r²SCAN run on amorphous InGaZnO4 (cooled at 270 K/ps), Ga atom (bonded to 4 O; 3.57 Å from the defect) at an O vacancy holding one H (charge +1; as H on metal; the missing O was bonded to 2 In and 2 Zn; nearest metals Zn at 2.0 Å, Zn at 2.0 Å, In at 2.1 Å, Zn at 3.2 Å and Ga at 3.3 Å) (remark: such values missed their lab check; a learned potential made the glass; includes a lasting rearrangement of the glass) finished: ⁷¹Ga QCC (C_Q) = 12.1 MHz, η (EFG) = 0.66
r²SCAN run on In-Ga-Zn oxide (amorphous, 1:3:2 metal atomic ratio), Ga atom (bonded to 4 O at 1.81 to 1.88 Å) (the higher in coupling of 2 such), melt-quench model no. 7, without defects (remark: such values missed their lab check; a learned potential made the glass) finished: ⁷¹Ga QCC (C_Q) = -11.2 MHz, η (EFG) = 0.65
r²SCAN run on amorphous Ga2O3, Ga atom (bonded to 5 O; 2.67 Å from the defect) at interstitial H (charge -1; as a hydroxyl; nearest metals Ga at 2.5 Å, Ga at 2.6 Å, Ga at 2.6 Å, Ga at 2.7 Å and Ga at 3.0 Å) (remark: such values missed their lab check; a learned potential made the glass; metals trap two of the electrons, and in HSE06 such forms are almost never as stable as charge +1) finished: ⁷¹Ga QCC (C_Q) = -15.4 MHz, η (EFG) = 0.75